HSE06 gives Cd2Zn3Te5 in I-4m2 (+2.4% shear strain between [100] and [001]) a calculated smallest valence-to-conduction band gap at the same k-point of 1.757 eV, an E_strain of 1.471 meV atom⁻¹ and a shearing stress (τ) of 0.625 GPa. When Cd0.4Zn0.6Te (alloy, zincblende, F-43m) is measured, the optical gap is 1.7 eV (film, direct, thermally evaporated, annealed at 400 C in Ar, UV-VIS-NIR spectroscopy). PET-OMat-S (machine-learned potential) predicts that BeZnGe2As4 in I-4, No. 82 has a lowest optical-branch frequency at the BZ center (negative for an imaginary mode) of 85.59 1/cm, a directionally averaged lattice thermal conductivity κL at room temperature of 21.61 W m⁻¹ K⁻¹, a κ_lat ⊥ c at room temperature of 22.49 W m⁻¹ K⁻¹, a κL,c(300 K) of 19.83 W m⁻¹ K⁻¹ and a κl,avg (300 K, no isotope scattering) of 22.46 W m⁻¹ K⁻¹. sX-LDA gives NaGeO6I in P312 (-1% biaxial strain in the (0001) plane) an atomic volume of 11 Å³ per atom. PBEsol predicts that CaGa2Si2 in P-3m1, No. 164 (remark: doubtful: two programs disagree under PBEsol) has a ρλ product along [001] of 46.48 10⁻¹⁶ Ω m². PET-OMAD-S (machine-learned potential) predicts that TiNbTa4C6 in C2/m has an incompressibility of 289 GPa. HSE06 gives Zn4TeSe3 in Cm a calculated Eg of 2.0 eV. HSE12s gives Nb3C in Cmcm, No. 63 (on the lattice of V3C) a calculated Eg of 0.0 eV. PBEsol gives NaAlSnTeSe3 in P1, No. 1 (at 2 GPa) a lowest optical-branch frequency at the BZ center (negative for an imaginary mode) of 44.29 1/cm, an orientationally averaged electronic relative permittivity εr,∞ of 7.299 and a long-wavelength refractive index n∞ averaged over polarisation directions of 2.702. rMS-RPBEl gives TiCoCuGa in F-43m, No. 216 (at 4 GPa) a density of states N(E) averaged over approximately EF ± 0.2 eV of 0.866 states/eV per atom and an average Fermi velocity of 2.565 10⁵ m/s. r2SCAN+D3(BJ)-ATM predicts that HgB2C8N8 in P-3m1, No. 164 has an enthalpy of formation of 0.3 eV/atom. r2SCAN predicts that Cd2Sn2AsSb3 in C2 has an atomic volume of 33 Å³ per atom. PBEsol gives Zr2Mo2CN in P2/m, No. 10 a density of states N(E) averaged over approximately EF ± 0.2 eV of 0.440 states/eV per atom, a modulus of rigidity (Hill average) of 106.9 GPa, a Hill Young's modulus EH of 274.6 GPa, a polarization-averaged intraband plasma energy of 3.717 eV, a mean ρ0 × λ over crystal directions of 15.90 10⁻¹⁶ Ω m² and a VRH Poisson's ratio of 0.285. MACE-MPA-0 (machine-learned potential) predicts that WNi2Al in P4/mmm has a second-order elastic constant C44 of 145.4 GPa, a VRH Poisson's ratio of 0.318, a longitudinal sound velocity vl (polycrystalline) of 5.771 km s⁻¹, a transverse sound velocity vt of the polycrystalline aggregate of 2.983 km s⁻¹ and a θD from the mean sound velocity of 427.1 K. MS1 gives AgF3 (silver trifluoride) in P6_322, No. 182 an atomic volume of 14 Å³ per atom. SOGGA gives Nb2TiC3 in Immm, No. 71 an enthalpy of formation of -0.8 eV/atom. HSE06 gives ScIn2 in P6/mmm, No. 191 a calculated Eg of 0.0 eV. r2SCAN gives Zr3As in Pm-3n (remark: doubtful) an EPC constant λ of 1.872 and an electronic mean free path at room temperature of 0.881 nm. rev-vdW-DF2 gives TaP2 (tantalum diphosphide) in P6/mmm, No. 191 an atomic volume of 15 Å³ per atom. PBEsol predicts that Nb4GaGeC2 in P-6m2 has a bulk resistivity at room temperature of 21 μΩ cm. r2SCAN predicts that cubic rubidium hexafluorogermanate in Fm-3m, No. 225 has an average nearest-neighbor distance of 2.080 Å, an a-axis length of 8.493 Å and a Rb-site bond length averaged over the 12 nearest neighbours of 3.019 Å. Hartree-Fock predicts that Pb2AlNbO6 in I4/m, No. 87 has a modulus of rigidity (Hill average) of 101.7 GPa, a Hill Young's modulus EH of 260.2 GPa, a VRH Poisson's ratio of 0.279, a longitudinal sound velocity vl (polycrystalline) of 6.217 km s⁻¹ and a transverse sound velocity vt of the polycrystalline aggregate of 3.439 km s⁻¹. BLYP predicts that Sr2PtAu3 in R-3m (remark: doubtful: it includes the strain energy of another functional's geometry) has an enthalpy of formation of -0.7 eV/atom. r2SCAN gives YTi2 in R-3m, No. 166 (on the lattice of YSc2) (remark: doubtful) an ωp ∥ c of 1.589 eV. HSE06 gives Sr2ScNbO6 in C2/m, No. 12 (+2.4% shear strain between [001] and [010]) a calculated Eg of 4.5 eV.